Simulation summary

formula  space group  theory  unit-cell parameter a [Å]  lattice parameter b [Å]  unit-cell parameter c [Å]  D_calc [g/cm³]  average nearest-neighbor distance ⟨d_NN⟩ [Å]  angle β between the conventional lattice vectors a and c [°]
TiSnSSe3  Pm, No. 6  PBE+D3(BJ)  5.869  3.581  6.537  5.264  2.542  90.01